{"formula": "Bi6Sn3CeLa2", "sg": "No. 12", "xc": "PET-OMat-S (machine-learned potential)", "K_0 [GPa]": 53}
{"formula": "Li4Mg2Sn2SeS7", "sg": "P1", "xc": "SevenNet-0 (machine-learned potential)", "K_0 [GPa]": 32}
{"formula": "GaZn2AuCa", "sg": "No. 42", "xc": "DFT-HSE06", "K_0 [GPa]": 65}
{"formula": "Mn2Li3NaBr4Cl4", "sg": "No. 6", "xc": "DFT-HSE06", "K_0 [GPa]": 21}
{"formula": "BaPdP", "sg": "P63/mmc", "xc": "MACE-MPA-0 (machine-learned potential)", "K_0 [GPa]": 67}
{"formula": "CsAcS2", "sg": "R3m", "xc": "DFT-PBEsol", "K_0 [GPa]": 35}
{"formula": "GaIn3Te2Se2", "sg": "No. 6", "xc": "PET-OMat-S+D3(BJ) (machine-learned potential)", "K_0 [GPa]": 25}
{"formula": "Ru3Co2Ni2", "sg": "Cm", "xc": "DFT-PBEsol", "K_0 [GPa]": 273}
{"formula": "SnMg2SiAs4", "sg": "No. 82", "xc": "DFT-PBEsol", "K_0 [GPa]": 56}
{"formula": "InAuTe4", "sg": "No. 2", "xc": "DFT-r2SCAN", "K_0 [GPa]": 29}
{"formula": "InZnSr3", "sg": "No. 63", "xc": "PET-OMat-S (machine-learned potential)", "K_0 [GPa]": 19}
{"formula": "HfH2S2", "sg": "C2/m", "xc": "rev-vdW-DF2", "K_0 [GPa]": 17}
{"formula": "Fe5Cr4", "sg": "No. 139", "xc": "MEAM (force field)", "K_0 [GPa]": 181}
{"formula": "Ca2SrO3", "sg": "No. 164", "xc": "DFT (LDA)", "K_0 [GPa]": 118}
{"formula": "Y2La3Mg", "sg": "No. 123", "xc": "MACE-MPA-0 (machine-learned potential)", "K_0 [GPa]": 32}
{"formula": "ZnMoO4", "sg": "C2/m", "xc": "PET-OMat-S (machine-learned potential)", "K_0 [GPa]": 90}